Computed values

| crystal | space group | case | theory | a [angstrom] | cell length c [angstrom] | calculated density [g/cm³] | average nearest-neighbor distance ⟨d_NN⟩ [angstrom] | smallest first-neighbour distance of hydrogen [angstrom] | d_max from H to its first coordination shell [angstrom] |
|---|---|---|---|---|---|---|---|---|---|
| SrGaGeH | #156 | +1.5% biaxial strain in the (0001) plane | DFT-PBEsol | 4.261 | 4.810 | 5.072 | 2.125 | 1.743 | 1.743 |